Simulation summary

With rev-vdW-DF2, we obtain for ordered In0.5Ga0.5S0.75Se0.25 (Cm, #8) a lowest optical phonon at the zone centre (negative if imaginary) of 49.57 cm⁻¹. With PET-OMAD-S (machine-learned potential), we obtain for CaLa2Ir (R-3m, #166) a lowest optical phonon at the zone centre (negative if imaginary) of 44.52 cm⁻¹. With DFT (PBEsol), we obtain for Au3Al2 (R-3m, #166) a lowest optical phonon at the zone centre (negative if imaginary) of 49.40 cm⁻¹. Calculations on ScTi3In3 (P63/m, #176) with MACE-MPA-0 (machine-learned potential) yield a lowest optical phonon at the zone centre (negative if imaginary) of 72.06 cm⁻¹. Calculations on Ti4MnCo5 (P4/mmm, #123) with DFT (r2SCAN) yield a lowest optical phonon at the zone centre (negative if imaginary) of 83.63 cm⁻¹. With PET-OMAD-S (machine-learned potential), we obtain for InGa2Te4 (I-42m, #121) (remark: doubtful: it relaxed to a cell whose proportions differ from the given one's by over 8%) a lowest optical phonon at the zone centre (negative if imaginary) of 37.73 cm⁻¹. With DFT (PBEsol), we obtain for MgLaPdAg (R3m) a lowest optical phonon at the zone centre (negative if imaginary) of 84.42 cm⁻¹. Calculations on Y6RuRh5 (Cmmm, #65) with DFT (PBEsol) yield a lowest optical phonon at the zone centre (negative if imaginary) of 88.18 cm⁻¹. Calculations on Hf5Co4Zn (P4/mmm) with DFT (PBEsol) yield a lowest optical phonon at the zone centre (negative if imaginary) of 38.22 cm⁻¹. With MACE-MPA-0 (machine-learned potential), we obtain for La2Ta2O5Se2 (I4/mmm, #139) a lowest optical phonon at the zone centre (negative if imaginary) of 29.40 cm⁻¹. Calculations on Ti4VGa3 (I4/mcm, #140) with PET-OMat-S (machine-learned potential) yield a lowest optical phonon at the zone centre (negative if imaginary) of 91.28 cm⁻¹. With DFT (PBEsol), we obtain for ZnGePAs (Cc, #9) a lowest optical phonon at the zone centre (negative if imaginary) of 77.18 cm⁻¹. With EAM (force field), we obtain for Au4Ag (C2/m) (remark: doubtful) a lowest optical phonon at the zone centre (negative if imaginary) of 74.28 cm⁻¹. With DFT (PBEsol), we obtain for Nb3V (Fm-3m, #225) a lowest optical phonon at the zone centre (negative if imaginary) of 177.2 cm⁻¹. Calculations on CaRh2GeP (I4mm, #107) with SevenNet-0 (machine-learned potential) yield a lowest optical phonon at the zone centre (negative if imaginary) of 93.99 cm⁻¹. With SevenNet-0 (machine-learned potential), we obtain for WPt2Ni2 (C2/m, #12) (remark: doubtful: it relaxed to a cell whose proportions differ from the given one's by over 8%) a lowest optical phonon at the zone centre (negative if imaginary) of 98.29 cm⁻¹. Calculations on WMnFeAl (F-43m, #216) with MACE-MPA-0 (machine-learned potential) yield a lowest optical phonon at the zone centre (negative if imaginary) of 164.1 cm⁻¹. Calculations on V4MoPt5 (P4/mmm, #123) with MACE-MPA-0 (machine-learned potential) yield a lowest optical phonon at the zone centre (negative if imaginary) of 49.09 cm⁻¹. With PET-OMat-S (machine-learned potential), we obtain for Ti2TaNbC3 (R3m, #160) a lowest optical phonon at the zone centre (negative if imaginary) of 83.53 cm⁻¹. With DFT (PBEsol), we obtain for BaCuSe2 (P4/nmm, #129) a lowest optical phonon at the zone centre (negative if imaginary) of 41.89 cm⁻¹. Calculations on ZnBi2F8 (C2/m) with DFT (PBEsol) yield a lowest optical phonon at the zone centre (negative if imaginary) of 76.49 cm⁻¹. Calculations on Cr2Al3 (P4132) with DFT (PBEsol) yield a lowest optical phonon at the zone centre (negative if imaginary) of 149.2 cm⁻¹. With SevenNet-l3i5 (machine-learned potential), we obtain for Ni3Ge2 (R-3m) a lowest optical phonon at the zone centre (negative if imaginary) of 58.15 cm⁻¹. Calculations on CuSnSb2 (I-42d, #122) with DFT (PBEsol) yield a lowest optical phonon at the zone centre (negative if imaginary) of 45.66 cm⁻¹.